- theta-Al2O3, (Hf_Al–v_Al) defect complex, charge +1, spin 3/2, on the Al site with 4 O at a mean 1.77 Å and the Al site with 4 O at a mean 1.77 Å, about Cs symmetry, nucleus: Al with 6 O at 1.87 to 2.00 Å, 1.89 Å from the atom with the most spin, mean of 2 alike: HSE (remark: the ground state is unsure; the isotropic part lacks core polarization) isotropic ²⁷Al hyperfine coupling a -7.41 MHz, axial ²⁷Al hyperfine coupling b (A∥ = a + 2b) 0.37 MHz
- F/AlN(0001) at θ = 0.75 F per surface Al, F atom (bonded to W; F-W 1.83 Å) of intact adsorbed WF6, θ = 1.00 nm⁻²: r2SCAN on r2SCAN+rVV10 geometries (remark: the slab has an unscreened polarization field; a bond of the surface opens) Bader charge of F (ground state) -0.52 e
- cubic CdTe, K_i, chemical potentials referenced to the elemental phases: r2SCAN+rVV10 with HSE06 band edges (remark: a lower state may be missing; not checked against measurements) formation energy with Fermi level in mid gap -0.73 eV, most stable charge with Fermi level in mid gap 1 e
- near-interface interstitial H atom in the Al2SiO5-on-GaN(0001) stack, 1.8 Å from interface 1 on the GaN side, Ga-polar GaN(0001)/Al2SiO5, bound to 1 N in the +1 charge state and 1 Ga in the -1 state: HISS (remark: one site in one model; its depth differs with its charge; the same calculation in HSE06 missed its lab check) transition level above valence band of GaN (+1/-1) 3.19 eV
- bare (001) surface of C54-TiSi2, C atom (in CF; bonded to F, and to 2 Si and 2 Ti of the surface) of reacted CF2 (split into CF (on Si and Ti) and F (on Ti)), θ = 0.64 nm⁻²: r2SCAN on r2SCAN+rVV10 geometries (remark: the thin slab distorts; the surface is metastable, as it has a lower form; other products may be lower) Bader charge of C (ground state) -1.28 e, Bader charge of C (with the core hole, counting its charge) -1.28 e, adsorbate's gain of Bader electrons with the core hole (which overstates the charge transfer) 0.73
- O2(ads) → 2 O(ads) on acac-covered Ir(211) (1.6 ligands nm⁻²), 1.82 nm² cell, acac: acetylacetonate: harmonic transition-state theory on RPBE//rev-vdW-DF2 (remark: the layer has a lower arrangement that the search missed; the search may have missed a lower arrangement of the layer; no saddle was found on the path; may be too fast, as any rise to the separated fragments isn't counted) log10 of the backward rate constant in s⁻¹ (300 °C, per site at unit coverages) -7.8
- AB-type thermal ALD of Pt on Pt(111) (A = PtF6, B = 1,3-cyclohexadiene), doses: 10 Pa for 2 s then 100 Pa for 10 s, with 5 s purges, chd: 1,3-cyclohexadiene: a mean-field microkinetic model on RPBE//rev-vdW-DF2 (worse than guessing on published processes) (remark: this model missed its lab check; etching; that may be false, as this functional puts deposition too far uphill; etching may be this functional's error) net Pt growth per cycle (200 °C) -3.2 atoms/nm², net Pt growth per cycle (300 °C) -210 atoms/nm², net Pt growth per cycle (400 °C) -47000 atoms/nm²
- (Mg, Sn) co-doped layered hexagonal GaN with 12.5% Mg and 12.5% Sn on the cation sites, layers held flat, fully relaxed Ga36Mg6Sn6N48 supercell, one special quasi-random structure: r2SCAN+rVV10 (remark: not checked against measurements) energy relative to the wurtzite phase 366.8 meV per formula unit
- amorphous In-Ga-Zn oxide (In:Ga:Zn = 4:1:1), O atom (bonded to 1 In, 1 Ga and 1 Zn; 3.22 Å from the defect) at an O vacancy holding two H (charge 0; as two H on metals; the missing O was bonded to 3 In and 1 Zn; nearest metals In at 2.2 Å, Zn at 2.2 Å, In at 2.3 Å, In at 2.5 Å and Ga at 3.2 Å): r²SCAN (remark: such values missed their lab check; a learned potential made the glass) quadrupole coupling C_Q of ¹⁷O 5.07 MHz, field-gradient asymmetry η 0.42
- In-Ga-O in the amorphous phase (In:Ga at. ratio 1:5), Ga atom (bonded to 4 O; 3.12 Å from the defect) at an O vacancy (charge +2; the missing O was bonded to 4 Ga; nearest metals Ga at 2.2 Å, Ga at 2.3 Å, Ga at 3.1 Å, Ga at 3.1 Å and Ga at 3.1 Å): r²SCAN (remark: not checked against measurements; a learned potential made the glass; includes a lasting rearrangement of the glass; without the cell's charged background, about 0.2 eV higher per unit of positive charge; with the core hole its sign may differ) initial-state Ga 1s binding-energy shift (relative to its element's mean in the defect-free film) 0.37 eV, initial-state Ga 1s binding-energy shift (relative to the same atom without the defect) 0.18 eV
- a single Cu adatom on two layers of pseudomorphic Zn on Cu(100): r2SCAN+rVV10 (remark: a lower site may have been missed; the adatom is metastable, as it's lower once it enters or rearranges the surface; the adatom is partly embedded, or the surface buckles under it; the added element's arrangement is assumed) distance to the nearest Zn atom (at its lowest site) 2.39 Å, height above the clean surface's outermost atom (at its lowest site) 1.29 Å, Bader charge (at its lowest site) -0.15 e, magnitude of its Hirshfeld spin moment (at its lowest site) 0.00 μB
- V-doped ZnO (P63mc, 1.39% of Zn sites substituted, 5.9×10²⁰ cm⁻³), periodically repeated neutral dopants, lattice constants fixed at the undoped r2SCAN values, no SOC: TASK on r2SCAN geometries (remark: the same calculation in HSE06 missed its lab check) optical effective mass along c (undoped host with as many electrons in rigid bands) 0.386 m_e, optical effective mass perpendicular to c (undoped host with as many electrons in rigid bands) 0.404 m_e
- Si2N2O (amorphous, surface groups per nm²: 1.7 NH2, 3.4 OH, 3.4 NH), etch step (*N)(*O)2Si(NH2) + HF(g) + NH3(g) → (*N)(*O)SiF(NH2) + *OH + NH3(g) (HF breaking the Si-O back bond, with NH3 as the proton's relay), cleavage of the 1.63 Å bond of the Si initially coordinated by O at 1.63 and 1.64 Å and N at 1.71 and 1.72 Å, cell area 1.18 nm²: r2SCAN+rVV10 (remark: one patch of a glass that a learned potential made; one site of one small amorphous model; the surface is metastable, as it has a lower form) calculated gap of the thin slab with its surface states (before the step) 4.44 eV
- V_O near the a-SiO2/β-Ga2O3(-201) interface, 2.9 Å into the β-Ga2O3 from interface 1, total charge +2, reaction: H in the O vacancy + H on a nearby anion → the vacancy + H2: r2SCAN + transition-state theory with a kT/h prefactor (remark: one path at one site in one model; not checked against measurements) log10 of the zero-point-corrected forward rate per second (at 125 °C) 7.7, log10 of the zero-point-corrected forward rate per second (at 400 °C) 10.1, log10 of the zero-point-corrected reverse rate per second (at 125 °C) 9.0, log10 of the zero-point-corrected reverse rate per second (at 400 °C) 10.8
- an As vacancy near the interface of HfO2 on Ga-terminated GaAs(001), 1.8 Å into the GaAs from interface 1, the upper cation-terminated (001) face of GaAs against HfO2, at a site bonded to 4 Ga: HISS (remark: one site in one model; a metastable level in HSE06; the same calculation in HSE06 missed its lab check) transition level above valence band of GaAs (+3/+2) 0.54 eV, transition level above valence band of GaAs (+2/+1) 0.05 eV
- thermal ALD of MoSi2 on Mo/Si-terminated tetragonal MoSi2(110) from Mo(CO)6, then SiCl4, then H2, doses: 10 Pa for 2 s then 100 Pa for 10 s then 100 Pa for 10 s, with 5 s purges: a mean-field microkinetic model on rev-vdW-DF2 (worse than guessing on published processes) (remark: this model missed its lab check; growth from the precursor alone may be false; the model has no sink for the precursor's carbon, so any that stays limits growth; unlimited, CVD-like growth from an endless supply of gas, off the film's composition, with solid C favoured; the precursor alone deposits more if its residues can form a compound) net Mo growth per cycle (400 °C) 71 atoms/nm², net Si growth per cycle (400 °C) 1.6 atoms/nm²
- (001)-oriented m-Hf0.5Zr0.5O2 (P21/c) between two iridium (110) electrodes shorted to each other, 8 cation planes thick, ordered alloy, clamped to the polar phase's lattice, twofold axis a along the polar phase's long axis, fcc Ir strained to fit the film, abrupt single-domain model: HSE06 band edges on the r2SCAN+rVV10 line-up (remark: this method missed its lab check) electron barrier (mean of both interfaces) 2.47 eV, hole barrier (mean of both interfaces) 3.01 eV
- amorphous In-Zn oxide (In:Zn = 1:1), Zn atom (bonded to 4 O at 1.91 to 2.30 Å), defect-free, quenched sample 5: LAK on r2SCAN geometries (remark: such values missed their lab check; a learned potential made the glass) quadrupole coupling C_Q of ⁶⁷Zn 37.1 MHz
- uncovered (110) surface of GeO2 in the rutile structure, reaction Ge* + 2 BCl3(g) → [2 B in Ge's place, with 2 Cl adsorbed]* + GeCl4(g) at a top Ge atom (originally bonded to 5 O), 1.43 nm² supercell: ωB97M-V//r2SCAN+rVV10 (remark: not checked against measurements; sensitive to the slab's thickness) reaction energy of the conversion -3.02 eV
- diamond cubic Si, W_Si, charge -1, spin 1/2, about D2d symmetry, nucleus: Si with 4 Si at 2.35 to 2.36 Å, 7.71 Å from the atom with the most spin, mean of 4 alike: PBEsol on HSE06 geometries (remark: the isotropic part lacks core polarization) isotropic ²⁹Si hyperfine coupling a -3.77 MHz, axial ²⁹Si hyperfine coupling b (A∥ = a + 2b) -0.22 MHz
- monoclinic HfO2, Os_Hf, charge +1, spin 3/2, about C1 symmetry, nucleus: O with 1 Os at 1.89 Å and 2 Hf at 2.11 to 2.20 Å, 1.89 Å from the atom with the most spin: r2SCAN on HSE06 geometries quadrupole coupling eQVzz/h of ¹⁷O -4.22 MHz, net spin on the atom (in its Voronoi cell) 0.201 electrons
- clean Rh(111) surface, band of the wag of CH2 bonded to C and two Rh (one mode per cell) at the reacting site before the step Et* + H* → C2H6 (earlier: C2H6 dissociates at a bond to H), 1.0 nm² surface cell: rev-vdW-DF2 (remark: such values missed their lab check in r2SCAN+rVV10) harmonic wavenumber 1187 cm-1
- amorphous oxide with a metal composition of In:Ga:Zn = 1:1:2, O atom (bonded to 2 In and 2 Zn at 2.01 to 2.18 Å), quenched sample no. 8, free of defects: r2SCAN with semicore states (remark: such values missed their lab check; a learned potential made the glass) quadrupole coupling C_Q of ¹⁷O -4.20 MHz
- bare W(110), C atom (in CH2; bonded to 2 H, and to 3 W of the surface) of the adsorbed product of the step Me* → CH2* + H* (earlier: Me is adsorbed alone), coverage 0.88 per nm²: RPBE ΔSCF on r2SCAN+rVV10 geometries (remark: its lab check passed, but had no case like this; the product may have lower forms) core-level C 1s binding energy (from the Fermi level, calibrated to one measured line) 283.64 eV